Computed values

* BaCaMnTe3(001) surface (Cmcm, orthorhombic), half a layer of Ca termination above Te: r2SCAN+rVV10 position of filled surface states above the valence band edge 0.23 eV, mean of the two principal surface stresses (tension positive) 0.0 N/m
* Y2O2(CN2) (P6_3/mmc, hexagonal), (10-11)-oriented surface, O termination above N: DFT (r2SCAN) position of filled surface states above the valence band edge 1.03 eV, depth of empty surface states below the conduction band minimum 0.30 eV, mean of the two principal surface stresses (tension positive) 1.2 N/m
* CuC5N2H5I (P-1), (110) surface, ending in I over H: r2SCAN+rVV10 position of filled surface states above the valence band edge 0.12 eV, mean of the two principal surface stresses (tension positive) 0.0 N/m
* AlN(110) surface (F-43m, cubic), AlN termination above AlN: DFT (r2SCAN) position of filled surface states above the valence band edge 0.55 eV, mean of the two principal surface stresses (tension positive) -1.0 N/m
* calcite-type AlBO3(10-14) surface (R-3c, rhombohedral), O termination above AlBO: DFT (r2SCAN) position of filled surface states above the valence band edge 0.53 eV, depth of empty surface states below the conduction band minimum 0.42 eV, mean of the two principal surface stresses (tension positive) 2.7 N/m
* Ti3Sn2O10(100) surface (Cmm2, orthorhombic), 5 O termination above Ti6Sn4O10: DFT (r2SCAN) position of filled surface states above the valence band edge 0.12 eV, mean of the two principal surface stresses (tension positive) 1.0 N/m
* gamma-SeO2(010) surface (Pmc2_1, orthorhombic), half a layer of O termination above Se (out of SeO), O (out of SeO), O, half a layer of O and Se: r2SCAN+rVV10 position of filled surface states above the valence band edge 0.43 eV, depth of empty surface states below the conduction band minimum 0.64 eV, mean of the two principal surface stresses (tension positive) 0.2 N/m
* Bi3AlO6(110) surface (Cmc2_1, orthorhombic), O termination above Bi, O and Al: DFT (r2SCAN) position of filled surface states above the valence band edge 0.21 eV, mean of the two principal surface stresses (tension positive) 0.0 N/m